Computed values

Q: What does DFT-r2SCAN give for a Zn atom (bonded to 5 O; to 4 O without the defect; 3.18 Å from the defect) at interstitial H (charge -1; as a hydroxyl; nearest metals Zn at 2.5 Å, Zn at 2.8 Å, In at 2.8 Å, In at 2.8 Å and Zn at 2.8 Å) in amorphous multicomponent oxide with In, Ga and Zn cations in a mole ratio of 5:1:3 (remark: not checked against measurements; a learned potential made the glass; it may ionize in a larger cell; metals trap two of the electrons, and in HSE06 such forms are almost never as stable as charge +1; includes a lasting rearrangement of the glass; without the cell's charged background, about 0.2 eV higher per unit of positive charge; with the core hole its sign may differ)?
A: The ΔE_B(Zn 1s, initial state) with respect to the pristine-film Zn average is 0.28 eV and the Zn 1s binding energy shift in the initial-state approximation, relative to the same atom without the defect is 0.17 eV.